Simulation summary

compound; space group; system; method; remark; hole conductivity effective mass (directional harmonic mean) [mₑ]
InGaAlAs3; Pm, no. 6; superlattice with 1/1 periodicity; GGA-PBEsol; -; 0.078
Pb2BiTaO6; Amm2, no. 38; -; r²SCAN; -; 0.626
ordered Ba0.5Sr0.5ZrO3; P4/mmm, no. 123; -; GGA-PBEsol; doubtful; 1.230
NaCl-type SrSe; -; -; LDA; -; 0.377
ordered Al0.5Ga0.5PO4; C2, no. 5; superlattice with 1/1 periodicity; GGA-PBE; -; 2.977
K2SeBr6; Fm-3m, no. 225; -; GGA-PBE; doubtful; 1.167
LaLu2AlO6; R3, no. 146; -; GGA-PBE; -; 2.518
ordered W0.5Mo0.5SeS; P-6m2, no. 187; superlattice with 4/4 periodicity; GLLB-SC; -; 0.841
ordered Sn0.25Ge0.75Te; Cm, no. 8; -; GGA-PBEsol; doubtful: the gap is so narrow that the bands may be inverted; 0.066
ordered KCl0.5I0.25Br0.25; P2/m, no. 10; superlattice with 1/1 periodicity; GGA-PBE; doubtful; 1.545
TiSnSe2S2; P3m1, no. 156; superlattice with 2/2 periodicity; GLLB-SC; -; 0.261
AlAsS2Se2; P-4, no. 81; -; PBE+D3(BJ); -; 0.638
ordered Al0.5Ga0.5P; P-4m2, no. 115; superlattice with 4/4 periodicity; revPBE; -; 0.316
ordered In0.25Ga0.25Al0.5P; P-4m2, no. 115; superlattice with 3/3 periodicity; GGA-PBE; -; 0.309
HfZrGeSiO8; P2; 2 + 2 superlattice; GGA-PBE; -; 1.552
ordered Cd0.5Mg0.25Zn0.25S0.5Se0.5; P3m1, no. 156; superlattice with 1/1 periodicity; LDA; -; 0.311
Tl2TeCl6; Fm-3m, no. 225; -; r²SCAN; -; 2.857
ordered In0.25Ga0.5Al0.25As0.5P0.5; Pm, no. 6; superlattice with 3/3 periodicity; GGA-PBEsol; -; 0.158
LiAsSe2; Cm, no. 8; -; AM05; -; 0.256
KTlPb2I6; C2/m, no. 12; superlattice with 2/2 periodicity; GGA-PBEsol; doubtful; 0.593
AlInGaP2As; Pmm2; 2 + 2 superlattice; GGA-PBE; -; 0.185
SbAsSSeI2; Pm, no. 6; superlattice with 1/1 periodicity; optB88-vdW; -; 1.018
MgSn2I3Br3; P31m, no. 157; superlattice with 1/1 periodicity; PBEsol+D3(BJ); -; 0.469
Ge2SnSiO8; P1; 1 + 1 superlattice; GGA-PBE; -; 3.487
ThNBr; P4/nmm, no. 129; -; r²SCAN+SOC; doubtful; 1.034
ScInGaAlO6; R3, no. 146; superlattice with 1/1 periodicity; WC; doubtful; 2.696
ordered Cd0.25Hg0.25Zn0.5S0.5Se0.5; P3m1, no. 156; superlattice with 3/3 periodicity; GGA-PBEsol; -; 0.236
ordered Hf0.5Zr0.5SnO4; P-1, no. 2; superlattice with 1/1 periodicity; r²SCAN; -; 1.715
ordered Mg0.5Zn0.5S; P3m1, no. 156; -; GGA-PBE; -; 0.513
Cu2ScGaO4; P-3m1, no. 164; superlattice with 1/1 periodicity; r²SCAN; doubtful; 1.435
PbHfO3; P4mm, no. 99; -; GGA-PBE; -; 0.537
GaPO4; I-4, no. 82; -; GGA-PBEsol; doubtful; 4.553